| formula | space group | method | result |
|---|---|---|---|
| Y2Rh2Ga | Immm | r2SCAN meta-GGA | shear elastic modulus 34 GPa; modulus of elasticity 93 GPa |
| Sr3Ag2 | R-3 | r2SCAN meta-GGA | magnetization M 0.0 μ_B/atom |
| Pt7Sb | Fm-3m | r2SCAN meta-GGA | shear elastic modulus 33 GPa; modulus of elasticity 94 GPa |
| Ba6La2Fe4O15 | Cc | r2SCAN meta-GGA | ΔEf -2.7 eV/atom |